compound & symmetry & system & theory & remark & result \\
\hline
Si2ON2 & Cmc21 & Ag-on-Si substitution (AgSi) & DD-RSH-CAM & - & closest silver–oxygen distance, charge state -2 1.98 angstrom; silver displacement from the lattice site in the -2 charge state 0.50 angstrom; closest silver–oxygen distance, charge state -3 2.05 angstrom; silver displacement from the lattice site in the -3 charge state 0.67 angstrom; closest silver–nitrogen distance, charge state -5 2.25 angstrom; silver displacement from the lattice site in the -5 charge state 0.95 angstrom \\
zinc indium gallium oxide ZnInGaO4 & R3m & Ag-on-Ga substitution (AgGa) & DD-RSH-CAM & - & closest silver–oxygen distance, charge state 0 1.94 angstrom; silver displacement from the lattice site in the 0 charge state 0.02 angstrom; closest silver–oxygen distance, charge state -1 2.08 angstrom; silver displacement from the lattice site in the -1 charge state 0.04 angstrom; closest silver–oxygen distance, charge state -2 2.23 angstrom; silver displacement from the lattice site in the -2 charge state 0.09 angstrom \\
rutile TiO2 & - & interstitial Ag atom (Ag_i) & DFT-r2SCAN & the guest may have taken a host atom's site & closest silver–oxygen distance, charge state +2 1.99 angstrom; closest silver–oxygen distance, charge state +1 2.08 angstrom \\
beta-Ga2O3 & C2/m & interstitial Ag & DFT-r2SCAN & - & closest silver–oxygen distance, charge state +3 1.89 angstrom; closest silver–oxygen distance, charge state +2 1.96 angstrom; closest silver–oxygen distance, charge state +1 2.02 angstrom \\